Crystal, Symmetry, Case, measured, Theory, Remark, Result
sodium cadmium tin sulfide (Na2CdSnS4), I-4, -, -, PET-MAD-S 1.6 (machine-learned potential), -, volume per atom 26.6 A^3/atom
cristobalite-type BAsO4, I-4, "+2.4% biaxial strain in the (110) plane, other dimensions held", "unstrained BAsO4 (tetragonal, I-4): refractive index = 1.68 (at 589 nm)", G0W0+BSE, -, binding energy of the lowest zero-momentum exciton 1.847 eV; excitation energy of the lowest-lying bright excitonic state 6.450 eV; refractive index at 589 nm including excitonic effects 1.688
SnSiO4, P63, -, -, HSE, -, maximum zone-centre vibrational frequency of the computational cell 1160 cm^-1
Ag2CdGeS4, I-42m, -, Ag2CdGeS4 (orthorhombic): density = 4.827 g/cm³ (calculated from X-ray cell), r²SCAN, -, calculated density 4.771 g/cm^3; average distance from each atom to its closest neighbor 2.354 angstrom; lattice parameter a 5.609 angstrom; lattice parameter c 11.71 angstrom; mean bond length between the Ge site and its 4 nearest neighbours 2.236 angstrom
Nb2SeS, Pmm2, -, -, r²SCAN, -, volume per atom 16.8 A^3/atom
MgSnS2, R-3m, at 2 GPa, -, HISS, -, volume per atom 20.5 A^3/atom
BAl2N3, Cmc21, -, -, r²SCAN, -, calculated density 3.391 g/cm^3; average distance from each atom to its closest neighbor 1.694 angstrom; lattice parameter a 8.843 angstrom; unit-cell parameter b 5.084 angstrom; lattice parameter c 4.653 angstrom; mean bond length between the B site and its 4 nearest neighbours 1.612 angstrom
copper mercury gallium selenide (CuHg2GaSe4), I-42m, -, -, GGA-PBEsol, -, volume per atom 24.9 A^3/atom
MgGeSb2, I-42d, -, -, r²SCAN, -, volume per atom 31.4 A^3/atom
In2SnTeO8, Cmmm, -, -, HSE, -, "calculated direct gap E_g,dir 2.558 eV"
hexagonal diamond Si, -, +1% biaxial strain in the (11-20) plane, -, LDA, -, minimum optical phonon frequency ω_min at the Γ point (imaginary modes negative) 98.64 cm^-1
Al2Ga2P2BiSb, Pmm2, -, -, HSE, -, calculated bandgap 0.63 eV
cesium scandium telluride (CsScTe2), R-3m, -, -, rSCAN, doubtful: it includes the strain energy of another functional's geometry, E_f -1.45 eV per atom
Sn3S3Se2Te, R3, -, -, optB88-vdW, -, conduction-band effective mass 0.28 mₑ
TiTaWAg, P4mm, -, -, N12-SX, -, DOS within ~0.2 eV of E_F 0.701 states/eV per atom; mean Fermi speed 4.584 10⁵ m/s
β-Bi2Ti4O11, -, -, -, r²SCAN, -, minimum optical phonon frequency ω_min at the Γ point (imaginary modes negative) -50.91 cm^-1